DFT results

We ran optB88-vdW//rev-vdW-DF2 on Rh(Me-amd)(CO)2 adsorbed on Rh(111) precovered with 10.2 O per nm² (1.57 nm² cell, Me-amd: N,N'-dimethylacetamidinate) (remark: the same calculation in rev-vdW-DF2 missed its lab check on clean surfaces; a ligand is bound by another atom than usual) and found that its adsorption energy relative to that on the clean surface (positive = destabilized) is 1.56 eV.
When a Ga atom (neighbours O at 1.89, 1.96, 2.10, 2.17 and 2.27 Å; H at 1.63 Å; nearest metal Ga at 2.97 Å; 1.63 Å from the defect) at interstitial H (charge -1; as H on metal; nearest metals Ga at 1.6 Å, Zn at 2.2 Å, Ga at 2.5 Å, Zn at 2.9 Å and Zn at 3.0 Å) in Ga-Zn-O in the amorphous phase (Ga:Zn at. ratio 1:1) is calculated with HSE06 ΔSCF on r2SCAN geometries (remark: not checked against measurements; a learned potential made the glass; usually not the lowest form at this charge; without the cell's charged background, about 0.2 eV higher per unit of positive charge), the Ga 2p core-level binding energy shift relative to the Ga average in the defect-free film is -0.30 eV.
We ran r2SCAN on r2SCAN+rVV10 geometries on a freestanding (110)-oriented rutile TiO2 (P42/mnm) film 6 cation layers thick (p(2×1), clean surfaces, 1 Hf on Ti sites per 38 Å², dopants in the top cation layer) (remark: the same calculation in r2SCAN+rVV10 missed its lab check) and found that its segregation energy from the film's middle (negative if favorable) is 0.101 eV per Hf.
When an ordered monolayer of the alkene C8H7F9 (Ge-H* + R-CH=CH2 → Ge-CH2CH2R*, R = 1H,1H,2H,2H-perfluorohexyl) on Ge(100)-(2×1):H with one H per dimer Ge (3.13 molecules per square nanometre, with 2 in the computational cell) is calculated with BEEF-vdW on rev-vdW-DF2 geometries (remark: this kind of calculation missed its lab check; such changes were mostly too negative), the coating-induced work function change Δφ from the vacuum level shift under flat-band conditions is 0.06 eV.
When a C atom (bonded to 2 H and 2 C; one of 2 alike) of intact adsorbed BuSH on bare monoclinic ZrO2(-111) (coverage 0.75 per nm²) is calculated with r2SCAN on r2SCAN+rVV10 geometries (remark: at best metastable, as a reacted form is lower), the Bader charge on C in the ground state is 0.09 e, the C Bader charge (core-hole state, incl. hole charge) is -1.06 e, the extra electrons in the adsorbate's Bader volumes with the core hole relative to the ground state (overestimate of charge transfer) is 0.09 and the initial-state C 1s CLS range over like atoms (max − min) is 0.25 eV.
When dissociative electron capture by gaseous Fe(CO)4(PF3) to form the Fe(CO)4⁻ anion and neutral PF3 is calculated with ωB97M-V//ωB97X-D3(BJ) (remark: not checked against measurements; the double hybrid and the other functionals disagree), the thermochemical threshold at 0 K is -0.52 eV.
When an O atom (of a hydroxyl; neighbours Ga at 1.88 Å (which has 4 O), In at 2.22 Å (5 O); H at 0.978 Å; 0.98 Å from the defect) at interstitial H (charge +1; as a hydroxyl; nearest metals Ga at 2.3 Å, Zn at 2.5 Å, In at 2.6 Å, Ga at 3.0 Å and In at 3.2 Å) in amorphous indium gallium zinc oxide with an atomic ratio of In:Ga:Zn = 2:3:1 is calculated with HSE06 on r2SCAN geometries (remark: such values missed their lab check; a learned potential made the glass), the C_Q (e²qQ/h) of ¹⁷O is 7.85 MHz and the ηQ is 0.55.
When the gas-phase protonolysis TS for WO2(NH2)Cl + NH3 → WO2(NH2)2 + HCl (reaction path with spin multiplicity 1) is calculated with ωB97X-D3(BJ), the absolute frequency of the imaginary mode is 500 1/cm and the Hirshfeld charge of the first reactant fragment is -0.13 e.
When the cleavage of H2O* into OH* and H* on the (111) face of iridium predosed with 2.5 Me-amd per square nanometre (1.61 nm² cell, Me-amd: N,N'-dimethylacetamidinate) is calculated with rev-vdW-DF2 (remark: this method missed its lab check on clean surfaces' barriers), the activation energy (Ea) relative to the adsorbed reactant state is 0.80 eV, the Ea of the reverse step, with the products adsorbed apart as the reference is 0.55 eV and the transition-state energy referenced to the vapor-phase reactant is 0.24 eV.
We ran RPBE//rev-vdW-DF2 on the reaction MoCl5* + Al* → MoCl4* + AlCl* on Mo(110) precovered with 14.3 Al per nm² (1.12 nm² of surface per periodic cell) (remark: it may split as it lands; a lower path, on which other bonds change too, may exist) and found that its reaction barrier referenced to the separately adsorbed reactants is 0.76 eV.
We ran PBEsol ΔSCF on r2SCAN+rVV10 geometries on an O atom (in C2H6O2Sb; bonded to H and Sb; accepting an H bond from O, donating an H bond to O) of the adsorbed product of the step O-Sb(OEt)2* + H2O → O-Sb(OH)(OEt)* + EtOH (earlier: Sb(OEt)3 binds at O-H and loses OEt as EtOH) on hydroxylated α-cristobalite SiO2(101) (single silanols, 4.9 OH/nm²) (surface concentration Γ = 0.61 nm⁻²) (remark: not checked against measurements; the product may have lower forms; less sure, as electrons probably drifted into a level that the hole pulls down) and found that its XPS chemical shift of O 1s vs. O bonded to 2 H in H2O(g) is -2.06 eV.
We ran PW6B95-D3(BJ)//ωB97X-D3(BJ) on the reactant complex of the gas-phase oxidative addition Rh(EtCp)(CO) + SiH2Cl2 → RhH(SiHCl2)(EtCp)(CO) (calculated as a singlet) (remark: not checked against measurements) and found that its ΔH_298 with respect to the isolated reactants is -83.4 kJ mol⁻¹.